DFT results

With DFT-r2SCAN, we obtain for Fe3Ni2N in P4132 an average Bader volume per Fe atom of 9.8 Å^3, an average Bader volume per Ni atom of 11.7 Å^3 and an average Bader volume per N atom of 8.6 Å^3.
Calculations on Cs4P2Se9 in C2/c, #15 with r²SCAN+rVV10 yield an average Bader volume per Cs atom of 39.2 Å^3, an average Bader volume per P atom of 15.2 Å^3 and an average Bader volume per Se atom of 36.8 Å^3.
Calculations on Ag2KCs2Br7 in I4/mmm, #139 with r²SCAN+rVV10 yield an average Bader volume per Cs atom of 38.8 Å^3, an average Bader volume per K atom of 23.2 Å^3, an average Bader volume per Ag atom of 16.8 Å^3 and an average Bader volume per Br atom of 36.5 Å^3.
With DFT-r2SCAN, we obtain for PtPd3Sc in C2/m, #12 an average Bader volume per Sc atom of 9.8 Å^3, an average Bader volume per Pd atom of 16.8 Å^3 and an average Bader volume per Pt atom of 18.7 Å^3.
Calculations on PdNi15Ti4 in P4/mmm, #123 with DFT-r2SCAN yield an average Bader volume per Ti atom of 8.8 Å^3, an average Bader volume per Ni atom of 11.9 Å^3 and an average Bader volume per Pd atom of 14.7 Å^3.
Calculations on RuSmGe in Pnma, #62 with DFT-r2SCAN yield an average Bader volume per Sm atom of 18.2 Å^3, an average Bader volume per Ru atom of 20.8 Å^3 and an average Bader volume per Ge atom of 18.8 Å^3.
With r²SCAN+rVV10, we obtain for C9H17B10NO in P-1, #2 an average Bader volume per C atom of 10.2 Å^3, an average Bader volume per H atom of 9.1 Å^3, an average Bader volume per B atom of 6.0 Å^3, an average Bader volume per O atom of 18.3 Å^3 and an average Bader volume per N atom of 13.7 Å^3.
Calculations on V6O5F19 in P1, #1 with r²SCAN+U+rVV10 yield an average Bader volume per V atom of 6.4 Å^3, an average Bader volume per O atom of 13.8 Å^3 and an average Bader volume per F atom of 13.8 Å^3.
With r²SCAN+U, we obtain for Al2Np2O5 in P4/mmm an average Bader volume per Al atom of 6.2 Å^3, an average Bader volume per Np atom of 17.8 Å^3 and an average Bader volume per O atom of 11.2 Å^3.
With r²SCAN+rVV10, we obtain for Ag2CsBr2Cl in Cmcm, #63 an average Bader volume per Cs atom of 38.8 Å^3, an average Bader volume per Ag atom of 22.1 Å^3, an average Bader volume per Br atom of 37.4 Å^3 and an average Bader volume per Cl atom of 27.3 Å^3.
Calculations on WV2Si6 in C222, #21 with DFT-r2SCAN yield an average Bader volume per V atom of 9.6 Å^3, an average Bader volume per W atom of 15.2 Å^3 and an average Bader volume per Si atom of 13.5 Å^3.
Calculations on Cu2EuBaS2F2 in P4mm, #99 with DFT-r2SCAN yield an average Bader volume per Ba atom of 23.2 Å^3, an average Bader volume per Eu atom of 18.2 Å^3, an average Bader volume per Cu atom of 12.7 Å^3, an average Bader volume per S atom of 23.7 Å^3 and an average Bader volume per F atom of 13.5 Å^3.
With DFT-r2SCAN, we obtain for GaIr2Ca8 in C2/m, #12 an average Bader volume per Ca atom of 18.4 Å^3, an average Bader volume per Ir atom of 56.8 Å^3 and an average Bader volume per Ga atom of 61.8 Å^3.
With r²SCAN+rVV10, we obtain for TlRbB2Cl8 in P-3, #147 an average Bader volume per Rb atom of 28.6 Å^3, an average Bader volume per Tl atom of 31.5 Å^3, an average Bader volume per B atom of 2.5 Å^3 and an average Bader volume per Cl atom of 29.6 Å^3.
Calculations on Cu2Pd6V in C2/m, #12 with DFT-r2SCAN yield an average Bader volume per V atom of 9.8 Å^3, an average Bader volume per Pd atom of 15.6 Å^3 and an average Bader volume per Cu atom of 11.5 Å^3.
With DFT-r2SCAN, we obtain for CuGdO3 in R-3c, #167 an average Bader volume per Gd atom of 14.0 Å^3, an average Bader volume per Cu atom of 7.1 Å^3 and an average Bader volume per O atom of 11.0 Å^3.
With r²SCAN+rVV10, we obtain for La3Se2S in Immm, #71 an average Bader volume per La atom of 23.2 Å^3, an average Bader volume per Se atom of 32.2 Å^3 and an average Bader volume per S atom of 28.8 Å^3.
With DFT-r2SCAN, we obtain for Sc2La2As2O in I4/mmm, #139 an average Bader volume per La atom of 26.0 Å^3, an average Bader volume per Sc atom of 11.1 Å^3, an average Bader volume per As atom of 31.0 Å^3 and an average Bader volume per O atom of 12.3 Å^3.
Calculations on YSe3 in C2, #5 with r²SCAN+rVV10 yield an average Bader volume per Y atom of 15.1 Å^3 and an average Bader volume per Se atom of 31.4 Å^3.
With r²SCAN+U, we obtain for Ti3Mn5O16 in Cm, #8 an average Bader volume per Mn atom of 6.8 Å^3, an average Bader volume per Ti atom of 6.8 Å^3 and an average Bader volume per O atom of 12.4 Å^3.
Calculations on ScRhIr6 in Fm-3m with DFT-r2SCAN yield an average Bader volume per Sc atom of 8.4 Å^3, an average Bader volume per Rh atom of 13.1 Å^3 and an average Bader volume per Ir atom of 15.8 Å^3.
With r²SCAN+U, we obtain for UPbF6 in Cmme, #67 an average Bader volume per Pb atom of 21.5 Å^3, an average Bader volume per U atom of 15.7 Å^3 and an average Bader volume per F atom of 15.0 Å^3.
With DFT-r2SCAN, we obtain for Ag2IrBa6 in P21/c, #14 an average Bader volume per Ba atom of 42.9 Å^3, an average Bader volume per Ir atom of 41.9 Å^3 and an average Bader volume per Ag atom of 53.4 Å^3.
Calculations on Ta4MoFe in P4/mmm with DFT-r2SCAN yield an average Bader volume per Ta atom of 16.5 Å^3, an average Bader volume per Mo atom of 17.4 Å^3 and an average Bader volume per Fe atom of 14.8 Å^3.